[DFT-HSE06] Li2NbO3 in C2/m: volume = 9.5 Å³/atom
[DFT-PBEsol] trigonal Hf4SeSTe6 in P3m1, trigonal (remark: doubtful: it includes the strain energy of another functional's geometry): energy of formation = -0.96 eV/atom
[SG4] Li2SrAsH in Cmcm: mean electron mass = 0.73 m_e
[DFT (LDA)] monoclinic AcHO2(100) surface in P21/m, monoclinic, d_slab = 13.0 Å (remark: doubtful: it includes the strain energy of another functional's geometry): surface energy = 0.63 J/m2
[DFT-PBEsol] monoclinic Ru2Rh3Pt4(001) surface in C2/m, monoclinic, d_slab = 11.6 Å: density of states within about 0.2 eV of the Fermi level = 1.249 states/eV per atom
[PET-OMat-S (machine-learned potential)] rhombohedral Cs4KCuBi2 in R-3m, rhombohedral: elastic Debye temperature = 79.32 K
[DFT-PBEsol] rhombohedral HgZn4S2Te3 in R3m, rhombohedral, neutral Te antisite on the Hg site, supercell of 40 atoms (remark: doubtful: the moment doesn't fit the electron count, so bands are partly filled on this k-mesh): net spin moment of the cell = 1.557 μB, largest spin moment on one atom = 0.429 μB
[DFT-r2SCAN] tetragonal TiHfCN in P4mm, tetragonal, C-site P (site 1 of 3), 1/12 substitution: density of states within about 0.4 eV of the Fermi level = 0.301 states/eV per atom
[DFT-r2SCAN] Ta2WMo8 in C2/m: density of states within about 0.4 eV of the Fermi level = 0.475 states/eV per atom
[SevenNet-l3i5 (machine-learned potential)] tetragonal RhGaO4 in I41md, tetragonal: elastic constant C44 = 68.75 GPa, Poisson's ratio (Hill average) = 0.349, longitudinal speed of sound in a polycrystal = 6.742 km/s, transverse speed of sound in a polycrystal = 3.244 km/s, elastic Debye temperature = 494.1 K
[r²SCAN+D3(BJ)+SOC] rhombohedral NaCd4P3(11-20) surface in R-3m, rhombohedral, d_slab = 6.5 Å (remark: doubtful: it includes the strain energy of another functional's geometry): surface energy = 0.82 J/m2
[SOGGA] tetragonal AgCuAl2Te4 in I-42m, tetragonal: bulk modulus = 56 GPa
[HSEsol] monoclinic SrPt2As2 in P21/c, monoclinic: computed band gap = 0.00 eV; vs experimental value: SrPt2As2 (CaBe2Ge2 type, P4/nmm): band gap = 0 eV (a metal, no gap)
[HSE06+D3(BJ)] orthorhombic OsOCl2 in Immm, orthorhombic, 2D form, layer number N = 1: density of states within about 0.2 eV of the Fermi level = 0.175 states/eV per atom
[RPA@r²SCAN] PtCd3Ag in Cm: energy of formation = -0.21 eV/atom
[DFT-HSE06] tetragonal K2TlFeO4 in I-4, tetragonal, Fe-site Ni, 1/4 substitution (remark: not the ground state): computed widest gap near the Fermi level = 2.075 eV, computed gap between filled and empty levels = 2.075 eV, net spin moment of the cell = 18 μB, largest spin moment on one atom = 4.077 μB